## alpha-aluminum oxide (R3̄c), tantalum substituting for aluminum (Ta_Al), defect conc. 1E20/cm³, zero charge, 2 unpaired e⁻, directional avg.
HSE06 (partly with r2SCAN force constants) + T-matrix and Boltzmann transport results
remark: the same calculation in r2SCAN missed its lab check; leaves out scattering by the defect's spin or reorientation; may not be converged in the phonon mesh; the force constants are rough
lattice thermal conductivity at 300 K with defect scattering from the mass difference only: 26.7 W m⁻¹ K⁻¹
κL (300 K, defect IFC perturbation only): 30.4 W m⁻¹ K⁻¹

## 4H-silicon carbide, iron substituting for silicon (Fe_Si), 4H structure, defect on Si_h with net charge +2 and 2 unpaired electrons, carrier scattering not included, 1e20 defects per cm³, mean over crystal directions
PBEsol (partly with r2SCAN force constants) + T-matrix and Boltzmann transport results
remark: the same calculation in r2SCAN missed its lab check on dopants that give free carriers; the defect's scattering is probably a little low; leaves out scattering by the defect's spin or reorientation; from a small supercell, whose images affect the defect strongly; sensitive to a small gap between the defect's levels
lattice thermal conductivity (T = 300 K, boundary mean free path Λb = 20 nm): 23.8 W m⁻¹ K⁻¹
lattice thermal conductivity (T = 300 K, boundary mean free path Λb = 100 nm): 50.8 W m⁻¹ K⁻¹
lattice thermal conductivity (T = 300 K, boundary mean free path Λb = 1000 nm): 104 W m⁻¹ K⁻¹

## monoclinic ZrO2 (P21/c), interstitial Ni, charge +2, no free-carrier scattering, averaged over directions
r2SCAN + T-matrix and Boltzmann transport results
remark: this method missed its lab check on dopants that give free carriers; the defect's scattering is probably a little low; the host's anharmonic force constants fit less well than usual
lattice thermal conductivity at 300 K for a defect concentration of 1 × 10¹⁷ cm⁻³: 10.8 W m⁻¹ K⁻¹
lattice thermal conductivity κL (300 K, 1e18 defects/cm³): 10.8 W m⁻¹ K⁻¹
lattice thermal conductivity κl (300 K, 1e19 defects/cm³): 10.6 W m⁻¹ K⁻¹
κ_latt(300 K) at a defect concentration of 1×10²⁰ cm⁻³: 9.42 W m⁻¹ K⁻¹
lattice thermal conductivity at 300 K for a defect concentration of 1 × 10²¹ cm⁻³: 5.66 W m⁻¹ K⁻¹

## zinc-blende ZnTe, aluminum substituting for zinc (Al_Zn), defect charge +1, concentration 1e20 cm⁻³, carrier-phonon scattering not included
PBEsol (partly with r2SCAN force constants) + T-matrix and Boltzmann transport results
remark: the same calculation in r2SCAN missed its lab check on dopants that give free carriers; the defect's scattering is probably a little low
lattice thermal conductivity (T = 300 K, boundary mean free path Λb = 20 nm): 2.71 W m⁻¹ K⁻¹
lattice thermal conductivity (T = 300 K, boundary mean free path Λb = 100 nm): 5.82 W m⁻¹ K⁻¹
lattice thermal conductivity (T = 300 K, boundary mean free path Λb = 1000 nm): 12.3 W m⁻¹ K⁻¹

## B4 zinc(II) oxide, interstitial nitrogen atom (Nᵢ), q = +1, S = 2/2, n_def = 1×10²⁰ cm⁻³, without phonon–carrier scattering, orientational average
PBEsol (partly with r2SCAN force constants) + T-matrix and Boltzmann transport results
remark: the same calculation in r2SCAN missed its lab check on dopants that give free carriers; the defect's scattering is probably a little low; leaves out scattering by the defect's spin or reorientation; from a small supercell, whose images affect the defect strongly
lattice thermal conductivity at 300 K with defect scattering from force-constant changes only (defect mass neglected): 36.3 W m⁻¹ K⁻¹

## β-Ga2O3 (C2/m), Se on O's site, threefold (two octahedral Ga neighbors) O site, charge +2, Se relaxed off the site, no free-carrier scattering, 1e20 defects/cm³, averaged over directions
PBEsol (partly with r2SCAN force constants) + T-matrix and Boltzmann transport results
remark: the same calculation in r2SCAN missed its lab check on dopants that give free carriers; the defect's scattering is probably a little low
lattice thermal conductivity (T = 300 K, boundary mean free path Λb = 20 nm): 4.60 W m⁻¹ K⁻¹
lattice thermal conductivity (T = 300 K, boundary mean free path Λb = 100 nm): 6.73 W m⁻¹ K⁻¹
lattice thermal conductivity (T = 300 K, boundary mean free path Λb = 1000 nm): 9.63 W m⁻¹ K⁻¹

## ZnInGaO4 (R3m), Mn on Ga's site, ordered model, neutral, 4 unpaired electrons, 1e20 defects/cm³
HSE06 (partly with r2SCAN force constants) + T-matrix and Boltzmann transport results
remark: the same calculation in r2SCAN missed its lab check; leaves out scattering by the defect's spin or reorientation; the real, disordered material conducts heat much less well
in-plane (⊥ c) lattice thermal conductivity at 300 K: 27.2 W m⁻¹ K⁻¹
lattice contribution to the thermal conductivity in the c direction at 300 K: 17.6 W m⁻¹ K⁻¹

## w-aluminum nitride, chromium substituting for aluminum (Cr_Al), q = -1, S = 4/2, n_def = 1×10²⁰ cm⁻³, without phonon–carrier scattering, orientational average
r2SCAN + T-matrix and Boltzmann transport results
remark: this method missed its lab check on dopants that give free carriers; the defect's scattering is probably a little low; leaves out scattering by the defect's spin or reorientation
κL (300 K, defect IFC perturbation only): 151 W m⁻¹ K⁻¹

## sphalerite zinc(II) selenide, phosphorus substituting for selenium (P_Se), defect charge -1, concentration 1e20 cm⁻³, carrier-phonon scattering not included
PBEsol (partly with r2SCAN force constants) + T-matrix and Boltzmann transport results
remark: the same calculation in r2SCAN missed its lab check on dopants that give free carriers; the defect's scattering is probably a little low
κL (300 K, defect IFC perturbation only): 17.3 W m⁻¹ K⁻¹

## zinc-blende indium(III) arsenide (F4̄3m), nickel substituting for indium (Ni_In), neutral defect with 3 unpaired electrons, concentration 1 × 10²⁰ cm⁻³
r2SCAN + T-matrix and Boltzmann transport results
remark: this method missed its lab check; leaves out scattering by the defect's spin or reorientation; the change in the bonds probably reaches beyond the atoms calculated; the host's gap nearly or wholly closes in this functional
lattice thermal conductivity at 300 K with defect scattering from the mass difference only: 21.2 W m⁻¹ K⁻¹
κL (300 K, defect IFC perturbation only): 18.4 W m⁻¹ K⁻¹

## β-silicon nitride (P6₃/m), arsenic substituting for silicon (As_Si), q = -3, As relaxed off-site to a vacancy–interstitial-like geometry, no electron–phonon scattering, defect density 1e20 cm⁻³, isotropic average
r2SCAN + T-matrix and Boltzmann transport results
remark: this method missed its lab check on dopants that give free carriers; the defect's scattering is probably a little low; this method makes the pure crystal's conductivity far too high
lattice thermal conductivity (T = 300 K, boundary mean free path Λb = 20 nm): 14.8 W m⁻¹ K⁻¹
lattice thermal conductivity (T = 300 K, boundary mean free path Λb = 100 nm): 24.5 W m⁻¹ K⁻¹
lattice thermal conductivity (T = 300 K, boundary mean free path Λb = 1000 nm): 37.5 W m⁻¹ K⁻¹